Calculated properties

formula  case  theory  remark  result
SiH2OC(CH3)(CHC(CH3)(O))* on Si-terminated IrSi(011) (b < a < c setting)  -  rev-vdW-DF2  some starts fell apart, so it may be short-lived  net Bader charge on the adsorbate -0.74 e; work function change on adsorption (one adsorbate per 1.57 nm²) -0.13 eV; highest harmonic wavenumber of the adsorbate 3064 cm-1
α-cristobalite-type SiO2(101) with 4.9 CH3/nm² attached to surface silicon atoms  surface Si atom (bonded to 3 O, and to O of the adsorbate; 2.1 Å below the adsorbate-free surface's top heavy atom) beside reacted acetylacetone (enol) (turned into C6H11O2 (with CH3 from the slab, on Si)), adsorbed at an areal density of 0.61/nm²  r²SCAN+rVV10  other products may be lower  shortest bond length Si-O 1.61 Å; longest bond length Si-O 1.62 Å; bond length Si-O (to the adsorbate) 1.64 Å
amorphous Al2O3 with 7.2 OH per nm²  surface O atom (bonded to Al, and to Si of the adsorbate; accepting an H bond from O; 0.4 Å below the adsorbate-free surface's top heavy atom) beside reacted SiMeCl3 (split into CH3Cl2Si (on O) and Cl (with no bond to the surface)), coverage 0.90 per nm²  r²SCAN+rVV10  one small patch, and a learned potential made the glass; the surface is metastable, as it has a lower form; other products may be lower  bond length O-Al 1.74 Å; bond length O-Si (to the adsorbate) 1.61 Å; hydrogen-bond length from H to its acceptor (accepted from O) 2.04 Å
gas-phase reaction [Mg(SH)2]2 → 2 Mg(SH)2  -  PBE0-D3(BJ)  not checked against measurements  dissociation enthalpy at 298 K 186.8 kJ/mol; reaction entropy at 298 K and 1 bar 179 J/(mol K)